Compound	System	Method	Remark	Result
hydroxylated monoclinic HfO₂(001) (bridging OH density 7.6 nm⁻²)	band of the O-H stretch of OH bonded to two Hf (one mode per cell) at the reacting site before the step O-H* + SiMe3(NMe2) → O-SiMe3* + HNMe2, 1.1 nm² cell	r²SCAN+rVV10	not checked against measurements	absolute IR intensity A per cell (E-field perpendicular to the surface) 11 km/mol
Sc-substituted wurtzite GaN (33.3% cation-site substitution)	(0001) film at 0% biaxial strain, one quasi-random Ga32Sc16N48 cell	r²SCAN+rVV10	not checked against measurements	lattice constant a 3.299 Å; unit-cell parameter c 5.190 Å
aqueous cleavage of the Si-O bond of Si(OSiH3)F2-OSiH3 (a cluster model of SiO2) by water (helped by NH4⁺)	3 further explicit waters, etchant at 1 mol/L, associative path	ωB97M-V/SMD//B3LYP-D4	this method missed its lab check; in ωB97M-V/SMD it lies below a neighboring minimum, so is no barrier from that side	Gibbs free energy of TS3 (H transfer) relative to the separated reactants at 25 °C 50.2 kJ/mol
a-Si₃N₄ surface bearing 4.3 NH₂ groups and 4.3 NH groups per nm²	tricarbonyl(trimethylenemethane)ruthenium adsorbed on a full inhibitor layer of butylamine (bound by BuNH2 → C4H11N*; 1.7 per nm²), less one molecule per cell,, 1.16 nm² cell	HSE06-D3(BJ)//r²SCAN+rVV10	not checked against measurements; one patch of a glass that a learned potential made; the slab has a lower form	non-dissociative adsorption energy (negative if bound) -0.81 eV
half-Heusler NiZnSb	-	RPBE + Boltzmann transport	the same calculation in r2SCAN missed its lab check	electron mean free path λ at 295 K, from the ρλ product and the phonon-limited resistivity 10.2 nm; current-weighted electron MFP at 295 K 10.9 nm
CoCl₂* → CoCl* + Cl* on Co/Si-terminated CoSi₂(110)	-	rev-vdW-DF2	this method missed its lab check; it probably has a faster way to split	activation energy from the adsorbed reactant 0.24 eV; saddle-point energy with respect to the gaseous reactant -3.27 eV
dissociation of adsorbed CCHC(C)O into adsorbed CCC(C)O and H on Mo(110)	-	RPBE//rev-vdW-DF2	not checked against measurements	reaction energy relative to isolated adsorbed species, without coadsorbate interactions 0.26 eV
α-cristobalite SiO₂(101) at a hydroxyl coverage of 4.9 nm⁻² (one OH per silanol Si)	reaction O-SiHCl2* + NH2 → O-SiCl2* + NH3 (hydrogen abstraction by a radical; following O-H* + SiHCl3 → O-SiHCl2* + HCl; the grafted Si is bonded to one O of the surface), 1.63 nm² cell	transition-state theory on HSE06-D3(BJ)//r²SCAN+rVV10	not checked against measurements; depends by tenths of an eV on whether the radical is hydrogen-bonded; depends on whether the radical takes a hydrogen bond	log10 of the number of barrier crossings per second per free site from the gas at 1 Torr and 100 °C 2.8; log10 of the number of barrier crossings per second per free site from the gas at 1 Torr and 200 °C 3.1; log10 of the number of barrier crossings per second per free site from the gas at 1 Torr and 300 °C 3.2; log10 of the number of barrier crossings per second per free site from the gas at 1 Torr and 400 °C 3.4